DFT results

Cu6Sn5 (001) [C2/c]/Ni2Ge (100) [Pnma] interface by r²SCAN+rVV10 => work per unit area to separate the interface into two free surfaces 2.36 J m⁻², d_min (film–substrate) 2.38 Å, work function of Cu6Sn5 minus that of Ni2Ge -0.35 eV
InP (110) [F-43m]/MgTe2 (110) [Pa-3] interface by r²SCAN+rVV10 => work per unit area to separate the interface into two free surfaces 0.78 J m⁻², d_min (film–substrate) 2.52 Å, interface dipole 0.00 eV
Ag (001)/WSi2 (101) (molybdenum disilicide type) by r²SCAN+rVV10 => reversible work per unit area to separate the interface into two free surfaces 2.35 J m⁻², adhesion energy Wad (capped at twice the metal's surface energy) 2.35 J m⁻², Young–Dupré contact angle 36 deg, metal–substrate distance 1.92 Å
La(111) on TiB(210) (FeB structure) by r²SCAN+rVV10 => reversible work per unit area to separate the interface into two free surfaces 2.76 J m⁻², adhesion energy Wad (capped at twice the metal's surface energy) 1.70 J m⁻², Young–Dupré contact angle 0 deg, metal–substrate distance 2.25 Å
PtSi (101) [Pnma]/CaAgP (10-10) [P-62m] interface by r²SCAN+rVV10 (remark: this method failed a lab check: work of separation) => work per unit area to separate the interface into two free surfaces 2.12 J m⁻²
TbMg (100) [Pm-3m]/AgInO2 (01-12) [R-3m] interface by r²SCAN+rVV10 (remark: this method failed a lab check: work of separation) => work per unit area to separate the interface into two free surfaces 4.76 J m⁻²
P-3m1 TiS2(0001) on I4/mcm SrS2(112) by r²SCAN+rVV10 => work per unit area to separate the interface into two free surfaces 0.57 J m⁻², d_min (film–substrate) 2.83 Å, interface dipole 1.88 eV
GaAsO4 (0001) [P3121]/MoS2 (0001) [P63/mmc] interface by r²SCAN+rVV10 => work per unit area to separate the interface into two free surfaces 0.30 J m⁻², d_min (film–substrate) 2.85 Å
TiN (001)/Al-terminated AlB2 (0001) (aluminium diboride type) by r²SCAN+rVV10 (remark: this method failed its lab check) => reversible work per unit area to separate the interface into two free surfaces 1.51 J m⁻², adhesion energy Wad (capped at twice the metal's surface energy) 1.51 J m⁻², Young–Dupré contact angle 99 deg
BaZnF4 (010) [Cmc21]/AgAlO2 (10-10) [P63/mmc] interface by r²SCAN+rVV10 => work per unit area to separate the interface into two free surfaces 0.67 J m⁻², d_min (film–substrate) 2.15 Å, interface dipole -1.18 eV
ScRh3 (110) [Pm-3m]/BeTe (110) [F-43m] interface by r²SCAN+rVV10 (remark: this method failed a lab check: work of separation) => work per unit area to separate the interface into two free surfaces 2.35 J m⁻²
BN (111)B [F-43m]/Ca2AsI (0001) [R-3m] interface by r²SCAN+rVV10 => work per unit area to separate the interface into two free surfaces 0.37 J m⁻², d_min (film–substrate) 2.35 Å, interface dipole 1.20 eV
Ta (110)/S-terminated Ti2SC (0001) (211 MAX type) by r²SCAN+rVV10 => reversible work per unit area to separate the interface into two free surfaces 3.49 J m⁻², adhesion energy Wad (capped at twice the metal's surface energy) 3.49 J m⁻², Young–Dupré contact angle 77 deg, metal–substrate distance 1.95 Å
Sr3Sn2O7 (100) [Cmcm]/RbHoO2 (0001) [R-3m] interface by r²SCAN+rVV10 => work per unit area to separate the interface into two free surfaces 0.22 J m⁻², d_min (film–substrate) 3.07 Å, interface dipole 0.08 eV
BaZnO2 (01-12) [P3121]/InAs (100) [F-43m] interface by r²SCAN+rVV10 => work per unit area to separate the interface into two free surfaces 1.19 J m⁻², d_min (film–substrate) 2.09 Å, interface dipole -0.88 eV
In(101) on MgAl2O4(001) (spinel structure) by r²SCAN+rVV10 (remark: this method failed a lab check: a work of adhesion's change between two substrates) => reversible work per unit area to separate the interface into two free surfaces 0.46 J m⁻², adhesion energy Wad (capped at twice the metal's surface energy) 0.46 J m⁻², Young–Dupré contact angle 97 deg
TiN (001)/V-terminated V3Si (001) (A15 type) by r²SCAN+rVV10 => reversible work per unit area to separate the interface into two free surfaces 2.84 J m⁻², adhesion energy Wad (capped at twice the metal's surface energy) 2.84 J m⁻², Young–Dupré contact angle 54 deg, metal–substrate distance 1.84 Å
TaC (100) [Fm-3m]/Bi (0001) [R-3m] interface by r²SCAN+rVV10 => work per unit area to separate the interface into two free surfaces 0.71 J m⁻², d_min (film–substrate) 2.91 Å, work function of TaC minus that of Bi -0.50 eV
Cr2AlC (0001) [P63/mmc]/LaRhO3 (110) [Pnma] interface by r²SCAN+rVV10 (remark: this method failed a lab check: work of separation) => work per unit area to separate the interface into two free surfaces 2.98 J m⁻²
YPO4 (100) [I41/amd]/CaF2 (111) [Fm-3m] interface by r²SCAN+rVV10 => work per unit area to separate the interface into two free surfaces 0.82 J m⁻², d_min (film–substrate) 2.19 Å, interface dipole 0.64 eV
B13C2 (01-12) [R-3m]/Cu3Ge (001) [Pmmn] interface by r²SCAN+rVV10 => work per unit area to separate the interface into two free surfaces 2.82 J m⁻², d_min (film–substrate) 1.98 Å, work function of B13C2 minus that of Cu3Ge 0.62 eV
CuPd(110) on ZnWO4(010) (wolframite structure) by r²SCAN+rVV10 (remark: this method failed a lab check: a work of adhesion's change between two substrates) => reversible work per unit area to separate the interface into two free surfaces 1.01 J m⁻², adhesion energy Wad (capped at twice the metal's surface energy) 1.01 J m⁻², Young–Dupré contact angle 119 deg
Fd-3m La2Hf2O7(110) on P2/c Lu2WO6(001) by r²SCAN+rVV10 => work per unit area to separate the interface into two free surfaces 1.77 J m⁻², d_min (film–substrate) 1.90 Å, interface dipole -0.39 eV
HfW2 (110) [Fd-3m]/Ca2Ga2O5 (010) [Ima2] interface by r²SCAN+rVV10 (remark: this method failed a lab check: work of separation) => work per unit area to separate the interface into two free surfaces 3.37 J m⁻²
Pd4Se (100) [P-421c]/AlAs (110) [F-43m] interface by r²SCAN+rVV10 (remark: this method failed a lab check: work of separation) => work per unit area to separate the interface into two free surfaces 2.29 J m⁻²
AgMg (110)/ZrN (110) (rock salt type) by r²SCAN+rVV10 => reversible work per unit area to separate the interface into two free surfaces 2.47 J m⁻², adhesion energy Wad (capped at twice the metal's surface energy) 2.18 J m⁻², Young–Dupré contact angle 0 deg, metal–substrate distance 2.39 Å
Zn (0001)/CoSi (001) (FeSi type) by r²SCAN+rVV10 => reversible work per unit area to separate the interface into two free surfaces 1.99 J m⁻², adhesion energy Wad (capped at twice the metal's surface energy) 1.15 J m⁻², Young–Dupré contact angle 0 deg, metal–substrate distance 1.98 Å
NiO (100) [Fm-3m]/Ba2ZnO3 (001) [C2/c] interface by r²SCAN+rVV10 => work per unit area to separate the interface into two free surfaces 0.99 J m⁻², d_min (film–substrate) 2.00 Å, interface dipole 1.21 eV
CuAu (101)/Ta2O5 (111) (B-type pentoxide type) by r²SCAN+rVV10 (remark: this method failed a lab check: a work of adhesion's change between two substrates) => reversible work per unit area to separate the interface into two free surfaces 0.70 J m⁻², adhesion energy Wad (capped at twice the metal's surface energy) 0.70 J m⁻², Young–Dupré contact angle 120 deg
Fm-3m Ni(100) on P6/mmm YSi2(10-10) by r²SCAN+rVV10 => work per unit area to separate the interface into two free surfaces 4.14 J m⁻², d_min (film–substrate) 2.15 Å, work function of Ni minus that of YSi2 0.38 eV
ZnSnO3 (11-20) [R3c]/Ga2Se3 (010) [Cc] interface by r²SCAN+rVV10 => work per unit area to separate the interface into two free surfaces 0.99 J m⁻², d_min (film–substrate) 1.85 Å, interface dipole 0.27 eV
LiBr (100) [Fm-3m]/ZnAl2Se4 (100) [I-4] interface by r²SCAN+rVV10 => work per unit area to separate the interface into two free surfaces 0.17 J m⁻², d_min (film–substrate) 2.84 Å, interface dipole 0.29 eV